Simulation summary

[rVV10] C₁₄H₁₀Bi₄ [No. 2]: Poisson's ratio (Hill average) = 0.303